According to HSE06, LaGd3Mo6O24 (P1) has a theoretical energy gap of 4.77 eV. According to HSE06, Ca7 Ce8 Cu1 H48 Re8 (R3m, no. 160) has a theoretical energy gap of 0.57 eV. According to r²SCAN, Cu2 Ga2 Hf1 Zr1 (P-6m2, no. 187) has a theoretical energy gap of 0.00 eV. According to r²SCAN, Al1 As1 Ga2 Te3 (P222_1, no. 17) has a theoretical energy gap of 0.93 eV. At the HSE06 level, As7 In8 Ni1 S32 (C2, no. 5) shows a theoretical energy gap of 1.01 eV. At the HSE06 level, Cu2 Hf3 Se8 Tl2 (C2/m, no. 12) shows a theoretical energy gap of 1.29 eV. According to DD-r2SCANH with spin-orbit coupling, tetragonal PbTiO3 (P4mm, no. 99) has a theoretical energy gap of 3.39 eV. According to HSE06, Al2 O5 Sn1 (Cmcm, no. 63) has a theoretical energy gap of 5.19 eV. At the r2SCAN+rVV10 level, F7 Hf1 Sm1 (P2_1, no. 4) (remark: 4f levels left out) shows a theoretical energy gap of 7.68 eV. At the r2SCAN+rVV10 level, Er4 Se3 Si1 (I4/mmm, no. 139) (remark: 4f levels left out) shows a theoretical energy gap of 0.00 eV. At the r²SCAN level, Al32 F1 Mg16 Sc16 (Fmmm, no. 69) (NSP calculation) shows a theoretical energy gap of 0.00 eV. According to HSE06, Ca3Ga2S6 (R-3m) has a theoretical energy gap of 1.73 eV.